Relaxed structures from a DFT study of Ni at the Σ13 (431)[-111] symmetric tilt grain boundary in fcc Cu

They can include metastable forms and reference structures, such as a clean host or a free molecule. Learned potentials proposed many of the starting structures, and made any amorphous part.

A periodic cell (204 Cu and 1 Ni atoms), relaxed in r2SCAN with the first 30 atoms held:
205
Lattice="8.2576 5.2632 0 -2.0644 10.5264 0 0 0 24.3957" pbc="T T T"
Cu -0.011 1.46 0
Cu 4.099 2.841 0
Cu 1.796 4.2 0
Cu 4.048 5.269 0
Cu 2.053 6.723 0
Cu -0.03 8.105 0
Cu 6.164 8.105 0
Cu 3.86 9.463 0
Cu -0.081 10.531 0
Cu 6.112 10.532 0
Cu 4.118 11.986 0
Cu 5.925 14.727 0
Cu 0.014 5.767 1.167
Cu 6.208 5.767 1.167
Cu 2.079 11.029 1.167
Cu 2.089 2.034 1.319
Cu 4.154 7.297 1.319
Cu 6.218 12.56 1.319
Cu -0.046 3.351 1.593
Cu 2.018 8.614 1.593
Cu 4.084 13.877 1.593
Cu -0.046 3.351 22.803
Cu 2.018 8.614 22.803
Cu 4.084 13.877 22.803
Cu 2.089 2.034 23.076
Cu 4.154 7.297 23.076
Cu 6.218 12.56 23.076
Cu 0.014 5.767 23.229
Cu 6.208 5.767 23.229
Cu 2.079 11.029 23.229
Cu 4.133 4.703 2.209
Cu 0.002 9.97 2.204
Cu 6.2 9.967 2.211
Cu 0.052 0.91 2.385
Cu 2.117 6.161 2.385
Cu 4.183 11.421 2.375
Cu 0.014 7.604 2.742
Cu 6.209 7.605 2.749
Cu 2.077 12.865 2.732
Cu 6.164 14.296 3.049
Cu 2.034 3.76 3.064
Cu 4.1 9.017 3.059
Cu 0.022 5.154 3.511
Cu 6.215 5.16 3.504
Cu 2.083 10.407 3.495
Cu 2.086 1.344 3.789
Cu 4.153 6.596 3.794
Cu 6.217 11.87 3.792
Cu 0.008 2.741 4.134
Cu 2.07 7.986 4.119
Cu 4.135 13.266 4.09
Cu -0.007 9.403 4.543
Cu 4.124 4.129 4.554
Cu 6.19 9.405 4.561
Cu 0.019 0.321 4.843
Cu 4.147 10.829 4.825
Cu 2.085 5.564 4.855
Cu 0.018 6.989 5.2
Cu 6.215 6.996 5.205
Cu 2.076 12.248 5.172
Cu 4.128 8.386 5.544
Cu 6.196 13.681 5.53
Cu 2.066 3.14 5.566
Cu 0.009 4.553 5.932
Cu 6.202 4.558 5.904
Cu 2.065 9.795 5.894
Cu 4.144 5.963 6.247
Cu 0.004 11.25 6.234
Cu 6.204 11.256 6.247
Cu 4.143 12.674 6.52
Cu 0.024 2.141 6.623
Cu 2.085 7.371 6.605
Cu 4.13 3.528 6.98
Cu 0.001 8.806 6.951
Cu 6.195 8.812 6.981
Cu 2.067 4.954 7.335
Cu 4.123 10.203 7.26
Cu 6.195 15.505 7.298
Cu 0.029 6.395 7.629
Cu 6.226 6.399 7.62
Cu 2.063 11.64 7.569
Cu 4.148 7.756 8.015
Cu 6.219 13.09 7.998
Cu 2.082 2.528 8.066
Cu 6.191 3.964 8.335
Cu 2.057 9.159 8.333
Cu -0.006 3.938 8.392
Cu 4.128 5.365 8.681
Cu -0.02 10.633 8.654
Cu 6.181 10.662 8.67
Cu 4.143 12.09 8.869
Cu 0.06 1.519 9.129
Cu 2.131 6.772 9.144
Cu 0.021 8.198 9.412
Cu 6.207 8.191 9.434
Cu 4.138 2.904 9.46
Cu 4.103 9.54 9.683
Cu 2.03 4.351 9.799
Cu 6.155 14.906 9.765
Cu 2.035 11.024 9.906
Cu 0.022 5.834 9.992
Cu 6.207 5.836 9.976
Cu 6.27 12.494 10.518
Cu 4.196 7.197 10.635
Cu 2.161 1.9 10.652
Cu 4.128 13.864 10.804
Cu -0.002 3.243 10.872
Cu 2.044 8.54 10.879
Cu 4.11 4.774 11.028
Cu -0.055 10.008 11.021
Cu 6.195 10.045 11.019
Cu 4.105 11.477 11.094
Cu 0.251 1.069 12.153
Cu 2.109 3.81 12.196
Cu 0.092 5.253 12.207
Cu 6.235 5.313 12.206
Cu 2.325 6.349 12.163
Cu 0.018 7.686 12.183
Cu 6.221 7.74 12.181
Cu 4.11 9.166 12.195
Cu 2 10.633 12.202
Ni 2.192 13.021 12.187
Cu 6.171 14.343 12.197
Cu 4.102 11.456 13.314
Cu 4.101 4.761 13.369
Cu -0.064 9.993 13.374
Cu 6.193 10.024 13.382
Cu -0.007 3.217 13.51
Cu 2.039 8.522 13.505
Cu 4.124 13.846 13.585
Cu 2.154 1.882 13.72
Cu 4.192 7.181 13.737
Cu 6.271 12.481 13.862
Cu 0.012 5.821 14.419
Cu 6.192 5.817 14.434
Cu 2.026 11.006 14.496
Cu 2.018 4.334 14.593
Cu 6.146 14.89 14.631
Cu 4.095 9.516 14.711
Cu 4.13 2.888 14.93
Cu 0.017 8.186 14.983
Cu 6.201 8.172 14.96
Cu 2.128 6.759 15.246
Cu 0.053 1.503 15.263
Cu 4.135 12.079 15.531
Cu 4.116 5.349 15.716
Cu -0.029 10.62 15.74
Cu 6.169 10.649 15.726
Cu -0.016 3.922 16.002
Cu 6.182 3.949 16.063
Cu 2.05 9.144 16.064
Cu 2.075 2.515 16.324
Cu 4.143 7.74 16.379
Cu 6.214 13.077 16.394
Cu 0.023 6.384 16.77
Cu 6.22 6.386 16.78
Cu 2.056 11.627 16.827
Cu 2.058 4.941 17.059
Cu 4.115 10.189 17.135
Cu 6.187 15.492 17.097
Cu 4.122 3.516 17.415
Cu -0.005 8.796 17.446
Cu 6.188 8.802 17.415
Cu 0.02 2.131 17.771
Cu 2.081 7.36 17.79
Cu 4.139 12.663 17.877
Cu 4.139 5.952 18.148
Cu 6.199 11.247 18.148
Cu -0.001 11.241 18.16
Cu 0.003 4.542 18.464
Cu 6.196 4.548 18.494
Cu 2.06 9.784 18.503
Cu 2.061 3.13 18.828
Cu 4.125 8.376 18.852
Cu 6.192 13.671 18.865
Cu 0.016 6.981 19.196
Cu 6.212 6.987 19.19
Cu 2.073 12.238 19.222
Cu 2.082 5.556 19.54
Cu 0.016 0.314 19.552
Cu 4.144 10.821 19.57
Cu 4.12 4.121 19.843
Cu 6.187 9.398 19.835
Cu -0.011 9.397 19.854
Cu 0.006 2.733 20.262
Cu 2.068 7.978 20.277
Cu 4.133 13.258 20.306
Cu 2.084 1.337 20.607
Cu 4.151 6.588 20.602
Cu 6.215 11.863 20.604
Cu 0.02 5.149 20.886
Cu 6.212 5.153 20.893
Cu 2.081 10.402 20.902
Cu 2.032 3.755 21.33
Cu 4.098 9.012 21.336
Cu 6.161 14.291 21.346
Cu 6.208 7.599 21.645
Cu 0.013 7.599 21.652
Cu 2.075 12.86 21.661
Cu 0.052 0.905 22.013
Cu 2.117 6.156 22.013
Cu 4.182 11.416 22.022
Cu 4.13 4.697 22.189
Cu 0 9.964 22.193
Cu 6.198 9.961 22.186

A periodic cell (203 Cu and 1 Ni atoms), relaxed in r2SCAN with the first 30 atoms held:
204
Lattice="8.2576 5.2632 0 -2.0644 10.5264 0 0 0 24.3957" pbc="T T T"
Cu -0.011 1.46 0
Cu 4.099 2.841 0
Cu 1.796 4.2 0
Cu 4.048 5.269 0
Cu 2.053 6.723 0
Cu -0.03 8.105 0
Cu 6.164 8.105 0
Cu 3.86 9.463 0
Cu -0.081 10.531 0
Cu 6.112 10.532 0
Cu 4.118 11.986 0
Cu 5.925 14.727 0
Cu 0.014 5.767 1.167
Cu 6.208 5.767 1.167
Cu 2.079 11.029 1.167
Cu 2.089 2.034 1.319
Cu 4.154 7.297 1.319
Cu 6.218 12.56 1.319
Cu -0.046 3.351 1.593
Cu 2.018 8.614 1.593
Cu 4.084 13.877 1.593
Cu -0.046 3.351 22.803
Cu 2.018 8.614 22.803
Cu 4.084 13.877 22.803
Cu 2.089 2.034 23.076
Cu 4.154 7.297 23.076
Cu 6.218 12.56 23.076
Cu 0.014 5.767 23.229
Cu 6.208 5.767 23.229
Cu 2.079 11.029 23.229
Cu 4.131 4.707 2.215
Cu 0.002 9.971 2.215
Cu 6.196 9.97 2.215
Cu 0.05 0.906 2.395
Cu 2.115 6.168 2.394
Cu 4.179 11.432 2.394
Cu 0.012 7.604 2.753
Cu 6.205 7.604 2.753
Cu 2.076 12.867 2.753
Cu 2.031 3.761 3.073
Cu 4.095 9.024 3.071
Cu 6.16 14.288 3.071
Cu 0.018 5.154 3.516
Cu 6.211 5.154 3.516
Cu 2.082 10.417 3.516
Cu 2.083 1.343 3.807
Cu 4.148 6.606 3.806
Cu 6.212 11.869 3.805
Cu 0.001 2.736 4.14
Cu 2.065 7.999 4.139
Cu 4.129 13.262 4.139
Cu 4.117 4.14 4.569
Cu -0.012 9.404 4.567
Cu 6.181 9.403 4.566
Cu 0.013 0.311 4.867
Cu 2.077 5.574 4.867
Cu 4.141 10.838 4.865
Cu 0.011 6.992 5.214
Cu 6.205 6.991 5.215
Cu 2.076 12.255 5.215
Cu 2.056 3.142 5.574
Cu 4.12 8.405 5.572
Cu 6.184 13.668 5.571
Cu -0.002 4.549 5.938
Cu 6.191 4.549 5.938
Cu 2.062 9.813 5.938
Cu 4.131 5.986 6.264
Cu 6.196 11.25 6.262
Cu 0.003 11.251 6.266
Cu 0.01 2.131 6.632
Cu 2.073 7.395 6.63
Cu 4.137 12.658 6.63
Cu 4.118 3.543 6.993
Cu -0.011 8.808 6.988
Cu 6.183 8.807 6.987
Cu 2.053 4.961 7.337
Cu 4.117 10.226 7.335
Cu 6.182 15.488 7.337
Cu 0.012 6.395 7.635
Cu 6.207 6.395 7.637
Cu 2.077 11.658 7.639
Cu 2.065 2.537 8.068
Cu 4.128 7.801 8.059
Cu 6.19 13.063 8.059
Cu -0.017 3.93 8.396
Cu 2.046 9.197 8.397
Cu 4.108 14.458 8.397
Cu 4.112 5.383 8.687
Cu -0.014 10.646 8.688
Cu 6.178 10.645 8.684
Cu 0.04 1.509 9.135
Cu 2.098 6.776 9.13
Cu 4.163 12.039 9.128
Cu -0.015 8.194 9.444
Cu 6.183 8.195 9.446
Cu 4.115 2.929 9.461
Cu 2.015 4.369 9.807
Cu 4.081 9.631 9.803
Cu 6.137 14.89 9.806
Cu -0.001 5.829 9.992
Cu 6.194 5.831 9.993
Cu 2.071 11.096 9.998
Cu 2.124 1.916 10.627
Cu 4.172 7.185 10.6
Cu 6.232 12.444 10.6
Cu -0.022 3.24 10.875
Cu 2.034 8.51 10.878
Cu 4.088 13.764 10.882
Cu 4.115 4.764 11.034
Cu -0.026 10.025 11.032
Cu 6.176 10.031 11.034
Cu 0.252 1.061 12.159
Cu 2.084 3.807 12.196
Cu 0.08 5.256 12.207
Cu 6.265 5.262 12.208
Cu 2.326 6.329 12.163
Cu 0.019 7.683 12.185
Cu 6.211 7.691 12.184
Cu 4.121 9.078 12.198
Cu 2.107 10.544 12.209
Cu 4.36 11.593 12.152
Ni 2.091 12.962 12.177
Cu 6.19 14.329 12.196
Cu 4.104 4.749 13.362
Cu -0.038 10.013 13.366
Cu 6.164 10.017 13.364
Cu -0.03 3.219 13.509
Cu 2.025 8.49 13.509
Cu 4.077 13.738 13.499
Cu 2.117 1.902 13.746
Cu 4.161 7.169 13.778
Cu 6.219 12.429 13.775
Cu -0.02 5.817 14.417
Cu 6.175 5.818 14.418
Cu 2.051 11.08 14.416
Cu 1.999 4.354 14.585
Cu 4.065 9.615 14.592
Cu 6.12 14.874 14.587
Cu 4.103 2.914 14.931
Cu -0.027 8.181 14.948
Cu 6.172 8.182 14.947
Cu 0.029 1.496 15.256
Cu 2.086 6.763 15.262
Cu 4.151 12.026 15.265
Cu 4.096 5.369 15.709
Cu -0.031 10.633 15.709
Cu 6.162 10.632 15.711
Cu -0.031 3.916 15.998
Cu 2.032 9.181 16
Cu 4.093 14.442 15.997
Cu 2.055 2.524 16.322
Cu 4.118 7.788 16.331
Cu 6.18 13.051 16.331
Cu 0.001 6.384 16.764
Cu 6.196 6.384 16.762
Cu 2.066 11.648 16.761
Cu 2.04 4.949 17.058
Cu 4.104 10.214 17.061
Cu 6.168 15.475 17.058
Cu 4.106 3.533 17.403
Cu -0.023 8.797 17.409
Cu 6.172 8.797 17.409
Cu 0.003 2.12 17.761
Cu 2.066 7.384 17.764
Cu 4.129 12.648 17.765
Cu 4.123 5.977 18.131
Cu -0.005 11.241 18.129
Cu 6.188 11.241 18.133
Cu -0.011 4.539 18.459
Cu 6.182 4.538 18.458
Cu 2.053 9.802 18.459
Cu 2.048 3.132 18.821
Cu 4.112 8.396 18.823
Cu 6.176 13.659 18.824
Cu 0.006 6.983 19.182
Cu 6.199 6.983 19.18
Cu 2.07 12.246 19.181
Cu 0.007 0.304 19.528
Cu 2.071 5.567 19.528
Cu 4.135 10.831 19.529
Cu 4.111 4.133 19.828
Cu -0.018 9.398 19.829
Cu 6.175 9.397 19.83
Cu -0.003 2.728 20.256
Cu 2.061 7.991 20.257
Cu 4.125 13.254 20.257
Cu 2.08 1.335 20.589
Cu 4.144 6.598 20.59
Cu 6.208 11.861 20.591
Cu 0.014 5.148 20.88
Cu 6.207 5.148 20.88
Cu 2.078 10.411 20.881
Cu 2.028 3.756 21.321
Cu 4.091 9.019 21.322
Cu 6.156 14.283 21.323
Cu 0.01 7.599 21.641
Cu 6.203 7.598 21.64
Cu 2.074 12.862 21.641
Cu 0.049 0.901 22.003
Cu 2.114 6.163 22.003
Cu 4.178 11.426 22.004
Cu 4.128 4.701 22.182
Cu -0.001 9.964 22.182
Cu 6.192 9.963 22.183

A periodic cell (203 Cu and 1 Ni atoms), relaxed in r2SCAN with the first 30 atoms held:
204
Lattice="8.2576 5.2632 0 -2.0644 10.5264 0 0 0 24.3957" pbc="T T T"
Cu -0.011 1.46 0
Cu 4.099 2.841 0
Cu 1.796 4.2 0
Cu 4.048 5.269 0
Cu 2.053 6.723 0
Cu -0.03 8.105 0
Cu 6.164 8.105 0
Cu 3.86 9.463 0
Cu -0.081 10.531 0
Cu 6.112 10.532 0
Cu 4.118 11.986 0
Cu 5.925 14.727 0
Cu 0.014 5.767 1.167
Cu 6.208 5.767 1.167
Cu 2.079 11.029 1.167
Cu 2.089 2.034 1.319
Cu 4.154 7.297 1.319
Cu 6.218 12.56 1.319
Cu -0.046 3.351 1.593
Cu 2.018 8.614 1.593
Cu 4.084 13.877 1.593
Cu -0.046 3.351 22.803
Cu 2.018 8.614 22.803
Cu 4.084 13.877 22.803
Cu 2.089 2.034 23.076
Cu 4.154 7.297 23.076
Cu 6.218 12.56 23.076
Cu 0.014 5.767 23.229
Cu 6.208 5.767 23.229
Cu 2.079 11.029 23.229
Cu 4.132 4.708 2.215
Cu 0.003 9.972 2.215
Cu 6.196 9.97 2.215
Cu 0.05 0.907 2.394
Cu 2.115 6.169 2.394
Cu 4.179 11.432 2.393
Cu 0.012 7.605 2.752
Cu 6.206 7.604 2.754
Cu 2.076 12.868 2.752
Cu 2.031 3.762 3.072
Cu 4.096 9.025 3.071
Cu 6.16 14.289 3.071
Cu 0.018 5.156 3.517
Cu 6.211 5.156 3.516
Cu 2.083 10.419 3.516
Cu 2.084 1.345 3.806
Cu 4.149 6.607 3.806
Cu 6.213 11.87 3.804
Cu 0.001 2.738 4.139
Cu 2.065 8.001 4.139
Cu 4.13 13.263 4.137
Cu 4.118 4.143 4.567
Cu -0.011 9.406 4.567
Cu 6.182 9.405 4.567
Cu 0.014 0.314 4.865
Cu 2.078 5.577 4.866
Cu 4.143 10.84 4.864
Cu 0.012 6.994 5.214
Cu 6.206 6.993 5.216
Cu 2.076 12.258 5.214
Cu 2.056 3.144 5.573
Cu 4.12 8.407 5.571
Cu 6.185 13.67 5.569
Cu 0 4.551 5.939
Cu 6.193 4.551 5.935
Cu 2.064 9.817 5.937
Cu 4.133 5.988 6.266
Cu 0.004 11.254 6.264
Cu 6.198 11.252 6.262
Cu 0.01 2.134 6.631
Cu 2.075 7.397 6.629
Cu 4.138 12.66 6.627
Cu 4.119 3.547 6.989
Cu -0.009 8.811 6.987
Cu 6.185 8.809 6.989
Cu 2.054 4.966 7.337
Cu 4.12 10.229 7.334
Cu 6.183 15.491 7.333
Cu 0.014 6.398 7.637
Cu 6.206 6.395 7.637
Cu 2.078 11.664 7.64
Cu 2.065 2.542 8.064
Cu 4.131 7.803 8.059
Cu 6.192 13.067 8.056
Cu -0.012 3.935 8.4
Cu 2.049 9.199 8.392
Cu 4.109 14.46 8.391
Cu 4.113 5.382 8.692
Cu -0.013 10.65 8.685
Cu 6.183 10.649 8.684
Cu 0.032 1.512 9.129
Cu 2.102 6.78 9.129
Cu 4.163 12.042 9.126
Cu -0.011 8.198 9.442
Cu 6.187 8.194 9.447
Cu 4.116 2.942 9.456
Cu 2.033 4.379 9.813
Cu 4.087 9.633 9.803
Cu 6.146 14.896 9.801
Cu 0.008 5.834 9.997
Cu 6.189 5.821 9.992
Cu 2.068 11.095 9.996
Cu 2.106 1.921 10.6
Cu 4.185 7.172 10.592
Cu 6.236 12.45 10.592
Cu -0.019 3.245 10.875
Cu 2.043 8.515 10.866
Cu 4.098 13.782 10.867
Ni 4.13 4.764 11.03
Cu -0.016 10.034 11.033
Cu 6.185 10.034 11.032
Cu 2.336 6.314 12.077
Cu 4.389 11.592 12.144
Cu 0.253 1.06 12.164
Cu 2.083 3.813 12.191
Cu 0.081 5.261 12.214
Cu 6.247 5.263 12.207
Cu 0.021 7.687 12.17
Cu 6.22 7.689 12.181
Cu 4.136 9.066 12.191
Cu 2.139 10.522 12.214
Cu 2.091 12.956 12.157
Cu 6.19 14.334 12.194
Cu 4.094 4.748 13.353
Cu -0.029 10.012 13.365
Cu 6.165 10.015 13.364
Cu -0.032 3.219 13.509
Cu 2.024 8.464 13.5
Cu 4.088 13.743 13.507
Cu 2.103 1.904 13.766
Cu 4.155 7.156 13.764
Cu 6.223 12.43 13.774
Cu -0.024 5.813 14.424
Cu 6.171 5.809 14.417
Cu 2.043 11.076 14.422
Cu 1.996 4.35 14.587
Cu 4.058 9.608 14.582
Cu 6.125 14.874 14.586
Cu 4.104 2.917 14.946
Cu -0.025 8.178 14.947
Cu 6.165 8.176 14.942
Cu 0.021 1.493 15.26
Cu 2.083 6.758 15.271
Cu 4.149 12.02 15.262
Cu 4.094 5.363 15.707
Cu -0.034 10.629 15.71
Cu 6.157 10.627 15.711
Cu -0.036 3.912 16
Cu 2.031 9.175 15.999
Cu 4.096 14.438 16.001
Cu 2.051 2.52 16.326
Cu 4.116 7.782 16.326
Cu 6.181 13.047 16.329
Cu -0.001 6.381 16.767
Cu 6.193 6.38 16.762
Cu 2.065 11.645 16.765
Cu 2.038 4.945 17.06
Cu 4.102 10.208 17.057
Cu 6.168 15.472 17.059
Cu 4.105 3.531 17.409
Cu -0.023 8.795 17.409
Cu 6.169 8.793 17.408
Cu 0 2.117 17.763
Cu 2.064 7.382 17.767
Cu 4.129 12.644 17.765
Cu 4.121 5.974 18.13
Cu -0.007 11.238 18.131
Cu 6.185 11.237 18.132
Cu -0.013 4.535 18.459
Cu 6.181 4.536 18.459
Cu 2.052 9.799 18.459
Cu 2.046 3.129 18.823
Cu 4.111 8.393 18.822
Cu 6.175 13.655 18.823
Cu 0.004 6.981 19.183
Cu 6.198 6.98 19.18
Cu 2.069 12.244 19.182
Cu 0.006 0.302 19.529
Cu 2.07 5.565 19.529
Cu 4.134 10.828 19.529
Cu 4.11 4.132 19.83
Cu -0.019 9.395 19.83
Cu 6.174 9.394 19.83
Cu -0.004 2.726 20.257
Cu 2.06 7.989 20.259
Cu 4.125 13.252 20.258
Cu 2.079 1.333 20.59
Cu 4.143 6.596 20.59
Cu 6.207 11.859 20.591
Cu 0.012 5.146 20.881
Cu 6.206 5.146 20.881
Cu 2.077 10.409 20.881
Cu 2.027 3.755 21.321
Cu 4.091 9.018 21.321
Cu 6.156 14.281 21.321
Cu 0.009 7.597 21.641
Cu 6.203 7.597 21.64
Cu 2.074 12.861 21.641
Cu 0.049 0.898 22.004
Cu 2.113 6.162 22.004
Cu 4.178 11.425 22.004
Cu 4.127 4.699 22.183
Cu -0.002 9.962 22.183
Cu 6.192 9.961 22.183

A periodic cell (203 Cu and 1 Ni atoms), relaxed in r2SCAN with the first 30 atoms held:
204
Lattice="8.2576 5.2632 0 -2.0644 10.5264 0 0 0 24.3957" pbc="T T T"
Cu -0.011 1.46 0
Cu 4.099 2.841 0
Cu 1.796 4.2 0
Cu 4.048 5.269 0
Cu 2.053 6.723 0
Cu -0.03 8.105 0
Cu 6.164 8.105 0
Cu 3.86 9.463 0
Cu -0.081 10.531 0
Cu 6.112 10.532 0
Cu 4.118 11.986 0
Cu 5.925 14.727 0
Cu 0.014 5.767 1.167
Cu 6.208 5.767 1.167
Cu 2.079 11.029 1.167
Cu 2.089 2.034 1.319
Cu 4.154 7.297 1.319
Cu 6.218 12.56 1.319
Cu -0.046 3.351 1.593
Cu 2.018 8.614 1.593
Cu 4.084 13.877 1.593
Cu -0.046 3.351 22.803
Cu 2.018 8.614 22.803
Cu 4.084 13.877 22.803
Cu 2.089 2.034 23.076
Cu 4.154 7.297 23.076
Cu 6.218 12.56 23.076
Cu 0.014 5.767 23.229
Cu 6.208 5.767 23.229
Cu 2.079 11.029 23.229
Cu 4.131 4.706 2.215
Cu 0.002 9.969 2.214
Cu 6.195 9.968 2.214
Cu 0.05 0.905 2.394
Cu 2.114 6.167 2.394
Cu 4.179 11.431 2.393
Cu 0.011 7.603 2.753
Cu 6.205 7.603 2.754
Cu 2.076 12.867 2.753
Cu 2.031 3.76 3.073
Cu 4.095 9.024 3.072
Cu 6.159 14.287 3.071
Cu 0.017 5.152 3.516
Cu 6.21 5.153 3.517
Cu 2.081 10.417 3.516
Cu 2.083 1.342 3.805
Cu 4.147 6.604 3.806
Cu 6.211 11.867 3.804
Cu 0 2.735 4.139
Cu 2.064 7.998 4.138
Cu 4.129 13.262 4.138
Cu 4.116 4.14 4.568
Cu -0.013 9.403 4.566
Cu 6.181 9.402 4.567
Cu 0.012 0.31 4.865
Cu 2.077 5.573 4.866
Cu 4.141 10.838 4.865
Cu 0.01 6.99 5.213
Cu 6.204 6.991 5.216
Cu 2.075 12.255 5.214
Cu 2.055 3.14 5.573
Cu 4.118 8.403 5.571
Cu 6.183 13.666 5.57
Cu -0.003 4.547 5.938
Cu 6.191 4.548 5.939
Cu 2.061 9.811 5.937
Cu 4.131 5.986 6.266
Cu 0.002 11.249 6.263
Cu 6.195 11.249 6.264
Cu 0.008 2.129 6.631
Cu 2.072 7.393 6.628
Cu 4.137 12.658 6.63
Cu 4.117 3.543 6.99
Cu -0.012 8.805 6.986
Cu 6.181 8.805 6.988
Cu 2.052 4.96 7.336
Cu 4.117 10.224 7.334
Cu 6.181 15.485 7.334
Cu 0.011 6.393 7.635
Cu 6.205 6.392 7.641
Cu 2.076 11.656 7.636
Cu 2.062 2.535 8.064
Cu 4.127 7.8 8.061
Cu 6.19 13.062 8.06
Cu -0.019 3.929 8.398
Cu 2.045 9.193 8.394
Cu 4.109 14.459 8.398
Cu 4.113 5.382 8.688
Cu -0.018 10.643 8.685
Cu 6.177 10.643 8.686
Cu 0.031 1.509 9.129
Cu 2.097 6.773 9.126
Cu 4.159 12.035 9.128
Cu 4.115 2.929 9.448
Cu -0.016 8.193 9.444
Cu 6.179 8.192 9.446
Cu 2.019 4.367 9.81
Cu 4.077 9.629 9.806
Cu 6.139 14.896 9.808
Cu 0.001 5.827 9.991
Cu 6.193 5.829 10.007
Cu 2.061 11.09 9.992
Cu 2.106 1.916 10.607
Cu 4.174 7.178 10.605
Cu 6.237 12.444 10.601
Cu -0.027 3.238 10.879
Cu 2.036 8.499 10.875
Cu 4.103 13.765 10.876
Cu 4.128 4.764 11.035
Cu -0.02 10.026 11.033
Cu 6.179 10.025 11.033
Cu 0.233 1.053 12.166
Cu 2.075 3.807 12.197
Ni 6.262 5.237 12.207
Cu 0.077 5.26 12.206
Cu 2.327 6.323 12.165
Cu 0.017 7.688 12.186
Cu 6.22 7.657 12.188
Cu 4.139 9.062 12.197
Cu 2.139 10.517 12.206
Cu 4.39 11.583 12.167
Cu 2.09 12.945 12.187
Cu 6.185 14.339 12.196
Cu 4.117 4.754 13.363
Cu -0.03 10.016 13.364
Cu 6.169 10.016 13.364
Cu -0.034 3.221 13.51
Cu 2.028 8.482 13.512
Cu 4.095 13.748 13.511
Cu 2.096 1.904 13.774
Cu 4.163 7.167 13.775
Cu 6.228 12.434 13.779
Cu -0.015 5.818 14.417
Cu 6.176 5.823 14.4
Cu 2.045 11.081 14.416
Cu 2.004 4.356 14.585
Cu 4.063 9.618 14.587
Cu 6.124 14.887 14.583
Cu 4.105 2.92 14.945
Cu -0.026 8.185 14.949
Cu 6.169 8.184 14.948
Cu 0.021 1.5 15.265
Cu 2.087 6.764 15.267
Cu 4.15 12.026 15.265
Cu 4.099 5.373 15.708
Cu -0.032 10.634 15.711
Cu 6.163 10.635 15.71
Cu -0.031 3.919 15.999
Cu 2.033 9.183 16.001
Cu 4.097 14.449 15.996
Cu 2.053 2.526 16.327
Cu 4.118 7.791 16.33
Cu 6.181 13.055 16.33
Cu 0.002 6.386 16.764
Cu 6.195 6.384 16.758
Cu 2.066 11.648 16.762
Cu 2.041 4.951 17.059
Cu 4.105 10.215 17.061
Cu 6.17 15.476 17.061
Cu 4.107 3.536 17.406
Cu -0.022 8.799 17.41
Cu 6.171 8.799 17.409
Cu 0.002 2.122 17.764
Cu 2.066 7.386 17.766
Cu 4.131 12.651 17.764
Cu 4.124 5.98 18.13
Cu -0.005 11.243 18.131
Cu 6.188 11.243 18.131
Cu -0.011 4.54 18.459
Cu 6.182 4.541 18.458
Cu 2.053 9.804 18.459
Cu 2.048 3.133 18.823
Cu 4.112 8.397 18.825
Cu 6.177 13.66 18.825
Cu 0.006 6.984 19.182
Cu 6.199 6.984 19.18
Cu 2.071 12.248 19.18
Cu 0.007 0.305 19.529
Cu 2.072 5.569 19.529
Cu 4.136 10.833 19.529
Cu 4.111 4.135 19.829
Cu -0.018 9.398 19.83
Cu 6.175 9.398 19.83
Cu -0.003 2.729 20.257
Cu 2.061 7.992 20.258
Cu 4.125 13.256 20.257
Cu 2.08 1.336 20.59
Cu 4.145 6.599 20.59
Cu 6.208 11.862 20.591
Cu 0.014 5.148 20.88
Cu 6.207 5.149 20.88
Cu 2.078 10.412 20.88
Cu 2.028 3.757 21.322
Cu 4.092 9.02 21.323
Cu 6.156 14.284 21.323
Cu 0.009 7.599 21.641
Cu 6.203 7.599 21.64
Cu 2.074 12.862 21.641
Cu 0.049 0.9 22.004
Cu 2.114 6.163 22.004
Cu 4.178 11.427 22.004
Cu 4.129 4.701 22.183
Cu 0 9.964 22.183
Cu 6.193 9.964 22.183
